Computed values

Formula	System	Functional	Remark	Result
F on O's site in amorphous InGaZnO4 of low density (5.53 g/cm³)	at an O site originally bonded to Ga at 1.83 Å, Zn at 1.98 Å, In at 2.16 Å, Zn at 2.49 Å	DD-PBE0	a learned potential made the glass; not checked against measurements; one site in one model	energy change on filling the oxygen vacancy from ½F2 (charge 0 before and +1 after, Fermi level at the conduction band edge, negative if favourable) -4.02 eV; energy change on filling the oxygen vacancy from ½F2 (charge +2 before and +1 after, Fermi level at the conduction band edge, negative if favourable) -5.89 eV
N occupying the oxygen site in amorphous 1:2:1 In-Ga-Zn oxide	at the oxygen position bound to zinc at 1.93, 1.94 and 2.01 Å and to gallium at 2.02 Å before defect formation	HSE06 (relaxed in HSE06)	a learned potential made the glass; not checked against measurements, and a related check on crystals missed; one site in one model	energy change on filling the oxygen vacancy from ½N2 (charge 0 before and -1 after, Fermi level at the conduction band edge, negative if favourable) 0.66 eV; energy change on filling the oxygen vacancy from ½N2 (charge +2 before and -1 after, Fermi level at the conduction band edge, negative if favourable) 0.81 eV
N occupying the oxygen site in amorphous 4:1:1 In-Ga-Zn oxide	O site originally coordinated by Ga (1.98 Å) and three In (2.11, 2.23 and 2.43 Å)	DD-PBE0	a learned potential made the glass; not checked against measurements, and a related check on crystals missed; one site in one model	energy change on filling the oxygen vacancy from ½N2 (charge +2 before and -1 after, Fermi level at the conduction band edge, negative if favourable) 0.49 eV
Cl-for-O substitution in amorphous Ga-Zn oxide with 1 Ga to every 1 Zn	O site with Ga–O = 1.79 Å and Zn–O = 1.90, 1.95 Å before defect formation	HISS	a learned potential made the glass; not checked against measurements; one site in one model	energy change on filling the oxygen vacancy from ½Cl2 (charge 0 before and +1 after, Fermi level at the conduction band edge, negative if favourable) -1.23 eV; energy change on filling the oxygen vacancy from ½Cl2 (charge +2 before and +1 after, Fermi level at the conduction band edge, negative if favourable) -3.71 eV
F-for-O substitution in amorphous In-Zn oxide with 1 In to every 2 Zn	at an O site originally bonded to Zn at 1.93 Å, Zn at 2.07 Å, Zn at 2.07 Å, Zn at 2.15 Å, Zn at 2.16 Å	HISS	a learned potential made the glass; not checked against measurements; one site in one model	energy change on filling the oxygen vacancy from ½F2 (charge 0 before and +1 after, Fermi level at the conduction band edge, negative if favourable) -4.41 eV; energy change on filling the oxygen vacancy from ½F2 (charge +2 before and +1 after, Fermi level at the conduction band edge, negative if favourable) -3.30 eV
Cl occupying the oxygen site in amorphous 1:4:1 In-Ga-Zn oxide	O site, original bond lengths 1.91 Å (Ga), 1.92 Å (Zn), 2.44 Å (In)	HSE06	a learned potential made the glass; not checked against measurements; one site in one model	energy change on filling the oxygen vacancy from ½Cl2 (charge 0 before and +1 after, Fermi level at the conduction band edge, negative if favourable) -2.36 eV; energy change on filling the oxygen vacancy from ½Cl2 (charge +2 before and +1 after, Fermi level at the conduction band edge, negative if favourable) -2.11 eV
F-for-O substitution in amorphous In-Zn oxide with 1 In to every 1 Zn	O site, d(O–In) = 2.08, 2.09, 2.26, 2.33 Å in the pristine structure	HSE06	a learned potential made the glass; not checked against measurements; one site in one model	energy change on filling the oxygen vacancy from ½F2 (charge +2 before and +1 after, Fermi level at the conduction band edge, negative if favourable) -4.03 eV
Cl-for-O substitution in amorphous In-Zn oxide with 2 In to every 1 Zn	O site, d(O–In) = 2.13, 2.17, 2.18, 2.24 Å in the pristine structure	HSE06	a learned potential made the glass; not checked against measurements; one site in one model	energy change on filling the oxygen vacancy from ½Cl2 (charge +2 before and +1 after, Fermi level at the conduction band edge, negative if favourable) -0.30 eV